| compound | system | functional | remark | reaction energy (final less initial state) [eV] |
|---|---|---|---|---|
| Si_2O≡Si• defect near the interface of the Al-doped HfO2/SiO2/Si(001) stack | 0.4 Å into the Si from interface 4, the lower (001) face of Si against SiO2, total charge 0, reaction: Si• + H2 → Si-H + H | r2SCAN meta-GGA | one path at one site in one model; the released atom ends up bonded, not free; an end point may not be fully relaxed; the path dips below its start; the reactants have a lower arrangement; the same calculation in HSE06 missed its lab check | -0.14 |